Computed values

| formula | system | theory | remark | result |
|---|---|---|---|---|
| reaction Ru(C2H5)Cp(CO)2* → Ru(C2H4)Cp(CO)2* + H* on Ru(0001) precovered with 1.3 (Cp) per nm² | 1.59 nm² cell | harmonic transition-state theory on optB88-vdW//rev-vdW-DF2 | the same calculation in rev-vdW-DF2 missed its lab check on clean surfaces' barriers; may be too fast, as any rise to the separated fragments isn't counted | log10 of the forward rate constant in s⁻¹ at 200 °C 4.8; log10 of the forward rate constant in s⁻¹ at 300 °C 6.2; log10 of the forward rate constant in s⁻¹ at 400 °C 7.1; log10 of the reactive sticking coefficient at 300 °C, neglecting site blocking by the layer 0.0 |
| reaction Al(N(CH3)2)(CH3)2* → Al(CH3)2* + N(CH3)2* on Mo(111) | - | harmonic transition-state theory on RPBE//rev-vdW-DF2 | only an estimate, as no saddle converged | log10 of the forward rate constant in s⁻¹ at 200 °C 9.7; log10 of the forward rate constant in s⁻¹ at 300 °C 10.4; log10 of the forward rate constant in s⁻¹ at 400 °C 10.8; 300 °C reverse rate constant per site at unit coverages, log10(k/s⁻¹) 11.2; reactive sticking coefficient at 300 °C (log10) 0.0 |
| reaction Rh(EtCp)(chd)* → Rh(cyclo[CH2CHCHCHCHCH])(EtCp)* + H* on Rh(111) | chd: 1,3-cyclohexadiene | harmonic transition-state theory on rev-vdW-DF2 | this method missed its lab check on barriers | log10 of the forward rate constant in s⁻¹ at 200 °C 6.1; log10 of the forward rate constant in s⁻¹ at 300 °C 7.3; log10 of the forward rate constant in s⁻¹ at 400 °C 8.2; 300 °C reverse rate constant per site at unit coverages, log10(k/s⁻¹) -13.0; reactive sticking coefficient at 300 °C (log10) 0.0 |
| the reaction SiH2OH* → SiH2* + OH* on Si-terminated tetragonal MoSi2(112) | - | harmonic transition-state theory on RPBE//rev-vdW-DF2 | - | log10 of the forward rate constant in s⁻¹ at 200 °C 12.2; log10 of the forward rate constant in s⁻¹ at 300 °C 12.4; log10 of the forward rate constant in s⁻¹ at 400 °C 12.4; 300 °C reverse rate constant per site at unit coverages, log10(k/s⁻¹) 7.2 |